Calculated properties

Calculations on BaSiH4 in Pnma with DFT-r2SCAN yield a V/N of 14 A^3/atom.
With DFT-r2SCAN, we obtain for Ca2ScTaO6 in P21/c a calculated min. direct gap of 4.34 eV.
With DFT-r2SCAN, we obtain for Nb2IrB3 in P-3m1 a crystallographic density D_x of 10.36 g/cm3, a ΔE vs. competing phases of 150 meV atom⁻¹, a cohesive energy E_c of 7.03 eV atom⁻¹ and a density of states at the Fermi level of 0.45 per eV per atom.
Calculations on orthorhombic lanthanum indate in Pnma with an optimally tuned hybrid (PBE-based, with a spin-orbit correction) yield a calculated E_g^dir − E_g (optimally tuned hybrid) of 0.00 eV.